Si5GeN8 (space group R-3m) was studied in PET-MAD-S 1.6 (machine-learned potential), where its excess enthalpy over a mechanical mixture of Fd-3m Ge3N4 and Fd-3m Si3N4 equals 28.89 meV/atom.
Si2GeN4 (space group Imma) was studied in PET-MAD-S 1.6 (machine-learned potential), where its excess enthalpy over a mechanical mixture of Fd-3m Ge3N4 and Fd-3m Si3N4 equals 49.57 meV/atom.